DFT results

| crystal | system | method | remark | result |
|---|---|---|---|---|
| amorphous HfO₂ (6.7 OH/nm²) after the reaction Ru(dmbd)(CO)₃ → Ru(dmbd)(CO)₂* + CO | reaction Ru(dmbd)(CO)2* + H2 → RuH(CO)2(dmbd·H)*, at a gas pressure of 10 Pa, in a 1.19 nm² simulation cell | transition-state theory on HSE06-D3(BJ)//r²SCAN+rVV10 | not checked against measurements; one patch of a glass that a learned potential made; the precursor's own reaction is doubtful | log10 of net reaction events per site per second at 150 °C, disregarding competing reactions -15.6; log10 of net reaction events per site per second at 250 °C, disregarding competing reactions -12.1; log10 of net reaction events per site per second at 350 °C, disregarding competing reactions -9.8; log10 of net reaction events per site per second at 450 °C, disregarding competing reactions -8.2 |
| methylated amorphous SiO2 (a model of SiOCH), with 2.8 Si-CH3 and 1.4 OH per nm² | reaction OH* + Si(OH)(OtBu)3 → C12H27O4Si* + H2O (Si(OH)(OtBu)3 = tris(tert-butoxy)(hydroxy)silane) at a full inhibitor layer of (dimethylamino)trimethylsilane (bound by SiMe3(NMe2) + H* → SiC3H9* + C2H7N; 0.7 per nm²), 1.45 nm² cell, gas at 10 Pa | transition-state theory on rev-vdW-DF2//r²SCAN+rVV10 | not checked against measurements; one patch of a glass that a learned potential made; the slab may have a lower form; with estimated vibrations | log10 of net reaction events per site per second at 150 °C, disregarding competing reactions -14.6; log10 of net reaction events per site per second at 250 °C, disregarding competing reactions -12.5; log10 of net reaction events per site per second at 350 °C, disregarding competing reactions -11.1 |
| bare W(110) surface | reaction [C6H13F3NSi]* + Hf(NMe2)4 → NMe2* + [C6H13F3NSi]Hf(NMe2)3* (Hf(NMe2)4 = tetrakis(dimethylamido)hafnium) at a full inhibitor layer of (dimethylamino)dimethyl(3,3,3-trifluoropropyl)silane (bound by SiMe2(C2H4CF3)(NMe2) → SiC6H13NF3* + CH3*; 1.3 per nm²), at a gas pressure of 10 Pa, in a 1.48 nm² simulation cell | transition-state theory on r²SCAN+rVV10 | not checked against measurements; an unconfirmed saddle; other bonds change too; the reference layer relaxed to a lower form; with estimated vibrations | log10 of net reaction events per site per second at 150 °C, disregarding competing reactions -23.4; log10 of net reaction events per site per second at 250 °C, disregarding competing reactions -20.3; log10 of net reaction events per site per second at 350 °C, disregarding competing reactions -18.1 |
| bare Cu(111) surface | reaction Ru(acac)3 → Ru(acac)2* + acac* (Ru(acac)3 = tris(acetylacetonato)ruthenium), at a gas pressure of 10 Pa, in a 1.48 nm² simulation cell | transition-state theory on optB88-vdW//r²SCAN+rVV10 | r2SCAN+rVV10 missed its lab check on sticking probabilities; a lower, reacted state exists; the product can fall back, so it assumes a further step that takes 1 s; the saddle may be that of another motion | log10 of net reaction events per site per second at 150 °C, disregarding competing reactions -1.9; log10 of net reaction events per site per second at 250 °C, disregarding competing reactions -4.4; log10 of net reaction events per site per second at 350 °C, disregarding competing reactions -6.1; log10 of net reaction events per site per second at 450 °C, disregarding competing reactions -7.2 |
| H/O/TiN(111) with a full O layer on the next-layer N sites and an H:O ratio of 1:3, H sitting on O | reaction O-H* + Hf(OtBu)4 → O-Hf(OtBu)3* + tBuOH (Hf(OtBu)4 = tetrakis(tert-butoxo)hafnium), at a gas pressure of 10 Pa, in a 1.62 nm² simulation cell | transition-state theory on rev-vdW-DF2//r²SCAN+rVV10 | this method missed its lab check on sticking probabilities; a lower, reacted state exists; no saddle was found | log10 of net reaction events per site per second at 150 °C, disregarding competing reactions 4.0; log10 of net reaction events per site per second at 250 °C, disregarding competing reactions 2.2; log10 of net reaction events per site per second at 350 °C, disregarding competing reactions 0.4; log10 of net reaction events per site per second at 450 °C, disregarding competing reactions -0.9 |
| bare Ru(101̄0) surface | reaction [C5H14NSi]* + Ru(EtCp)2 → EtCp* + [C5H14NSi]Ru(EtCp)* (Ru(EtCp)2 = bis(ethylcyclopentadienyl)ruthenium) at a full inhibitor layer of (dimethylamino)trimethylsilane (bound by SiMe3(NMe2) → SiC5H14N* + ½ H2; 2.2 per nm²), at a gas pressure of 10 Pa, in a 0.92 nm² simulation cell | transition-state theory on rev-vdW-DF2//r²SCAN+rVV10 | not checked against measurements; from a constrained structure, not a true saddle; its electronic state is in doubt; r2SCAN+rVV10's magnetism here may be an artefact; the final products' energy is unknown; with estimated vibrations | log10 of net reaction events per site per second at 150 °C, disregarding competing reactions -44.6; log10 of net reaction events per site per second at 250 °C, disregarding competing reactions -36.3; log10 of net reaction events per site per second at 350 °C, disregarding competing reactions -30.5 |